crystal & case & method & reaction enthalpy ΔH at T = 298 K [eV] \\
\hline
reaction MoO2Br2(g) + 1/2 chd(g) → Mo(s) + 1/3 C6H6(g) + CO2(g) + 2 HBr(g) & chd: 1,3-cyclohexadiene & CCSD(T) with measured sublimation enthalpies & 0.23 \\